First-principles data

We ran DFT (HSE06) on cubic CuFeCr<sub>4</sub>S<sub>8</sub> (F-43m, #216) and found that its energy gap E<sub>g</sub> of the HSE06 starting point for one-shot GW is 1.04 eV.
When FeV(BO3)2 (P21/c) is calculated with DFT (HSE06), the energy gap E<sub>g</sub> of the HSE06 starting point for one-shot GW is 2.55 eV.
When triclinic Cu<sub>2</sub>ZnMn(AsO<sub>4</sub>)<sub>2</sub> (P1, #1) is calculated with DFT (HSE06), the energy gap E<sub>g</sub> of the HSE06 starting point for one-shot GW is 1.73 eV.
We ran DFT (HSE06) on monoclinic CuMn(CO<sub>3</sub>)<sub>2</sub> (P2<sub>1</sub>/c, #14) and found that its energy gap E<sub>g</sub> of the HSE06 starting point for one-shot GW is 2.96 eV.
We ran DFT (HSE06) on MgHgNi2O4 (P-3m1) (start: HSE06) and found that its energy gap E<sub>g</sub> of the HSE06 starting point for one-shot GW is 1.74 eV.
When monoclinic Fe<sub>2</sub>MoO<sub>4</sub> (C2/m, #12) (start: HSE06) is calculated with DFT (HSE06), the energy gap E<sub>g</sub> of the HSE06 starting point for one-shot GW is 1.75 eV.
When rhombohedral CdNiO<sub>2</sub> (R-3m, #166) (start: HSE06) is calculated with DFT (HSE06), the energy gap E<sub>g</sub> of the HSE06 starting point for one-shot GW is 1.82 eV.
When rhombohedral InMoO<sub>3</sub> (R3c, #161) (start: HSE06) is calculated with DFT (HSE06), the energy gap E<sub>g</sub> of the HSE06 starting point for one-shot GW is 1.13 eV.
We ran DFT (HSE06) on orthorhombic Sr<sub>2</sub>Cu<sub>3</sub>O<sub>5</sub> (Immm, #71) and found that its energy gap E<sub>g</sub> of the HSE06 starting point for one-shot GW is 2.43 eV.
When Y2FeMoO6 (P2_1/c) (start: HSE06) is calculated with DFT (HSE06), the energy gap E<sub>g</sub> of the HSE06 starting point for one-shot GW is 1.56 eV.
We ran DFT (HSE06) on FeMo3O6 (Pc) (start: HSE06) and found that its energy gap E<sub>g</sub> of the HSE06 starting point for one-shot GW is 1.45 eV.
We ran DFT (HSE06) on monoclinic Na<sub>4</sub>CuO<sub>3</sub> (Cm, #8) (start: HSE06) and found that its energy gap E<sub>g</sub> of the HSE06 starting point for one-shot GW is 2.77 eV.